Computed values

Ag1 Al1 Si1 Te4 (#82), uniaxial strain ∥ [001]: +1.6%; r2SCAN; hole eff. mass (directional harmonic avg.) 0.330 m_0; energy relative to the unstrained structure 0.678 meV per atom; uniaxial stress (tension positive) 0.457 GPa